{"formula": "Cu", "sg": "Fm-3m", "case": "Fe substituting for Cu, 1 in 27", "xc": "DFT-PBE", "mean dopant-site bond length (CN = 12) [Å]": 2.576}
{"formula": "cubic perovskite BaZrO3", "case": "Ba-site In (In_Ba), 1 of 7 replaced", "xc": "DFT (LDA)", "remark": "doubtful: the result may have an error that comes from the set-up or the analysis", "mean dopant-site bond length (CN = 12) [Å]": 2.941}